Computed values

1. α-cristobalite SiO2(101) surface with 4.9 single silanol groups per nm², O atom (in a molecule with no bond to the surface; bonded to H and C; accepting an H bond from O, donating an H bond to O; one of 2 alike) of intact adsorbed ethylene glycol, 0.61 nm⁻² coverage: HSE06 ΔSCF on r²SCAN+rVV10 geometries (remark: not checked against measurements) core-level O 1s binding-energy shift (relative to O bonded to H and C in gaseous glycol, a mean over 2 such atoms) 0.13 eV
2. bixbyite diindium trioxide (Ia-3), In vacancy neighboring Ti at the In position, charge -2, on the In site with 6 O at 2.18 Å and the In site with 6 O at 2.13 to 2.23 Å, atom: O with 3 In at 2.04 to 2.13 Å, 2.5 Å from the defect: PBEsol ΔSCF on r²SCAN geometries (remark: such values missed their lab check) O 1s core-level shift (CLS) referenced to the ideal bulk crystal -1.44 eV